Crystal	System	Theory	Remark	Intensity-weighted average harmonic wavenumber [cm^-1]
Q³ α-cristobalite SiO2(101) surface (4.9 SiOH nm⁻²)	band of the rock of CH3 bonded to Si (the higher in wavenumber of 2 such; 2 modes per cell) at the reacting site after the step O-H* + SiMe2(NMe2)2 → O-SiMe2(NMe2)* + HNMe2, in-plane cell area of 1.6 nm²	rev-vdW-DF2	such values missed their lab check in r2SCAN+rVV10; the product may have lower forms	827